DD-PBE0 run on amorphous InGaZnO4 of low density (5.53 g/cm³) (remark: a learned potential made the glass; larger cells give narrower gaps) finished: calculated band gap counting localised tail states as part of the bands = 3.63 eV